{"compound": "CaYAlO4", "space_group": "Cmc21", "method": "r²SCAN", "density [g/cm³]": 4.64, "cohesive energy [eV/atom]": 6.52}
{"compound": "LiMgF3", "space_group": "Im-3", "method": "r²SCAN", "density [g/cm³]": 2.88, "energy above competing phases [meV/atom]": 71, "cohesive energy [eV/atom]": 4.68}
{"compound": "NaCo3CrS5", "space_group": "Cm", "method": "r²SCAN", "density [g/cm³]": 3.83, "energy above competing phases [meV/atom]": 22, "cohesive energy [eV/atom]": 4.14}
{"compound": "Li7V2O2Cl9", "space_group": "C2/m", "method": "r2SCAN+U+rVV10", "density [g/cm³]": 2.52, "energy above competing phases [meV/atom]": 74}
{"compound": "potassium triborate", "space_group": "P21/c", "method": "r2SCAN+rVV10", "density [g/cm³]": 2.59, "cohesive energy [eV/atom]": 6.38}
{"compound": "Rb5Pd2Cl9", "space_group": "P2/m", "method": "r2SCAN+rVV10", "density [g/cm³]": 3.15, "energy above competing phases [meV/atom]": 64, "cohesive energy [eV/atom]": 3.23}
{"compound": "Sr2NiO3", "space_group": "Cmcm", "method": "r²SCAN", "density [g/cm³]": 4.70, "energy above competing phases [meV/atom]": 259, "cohesive energy [eV/atom]": 4.93}
{"compound": "LaEuScZrO6", "space_group": "P21", "method": "r²SCAN", "density [g/cm³]": 6.42, "energy above competing phases [meV/atom]": 3, "cohesive energy [eV/atom]": 6.99}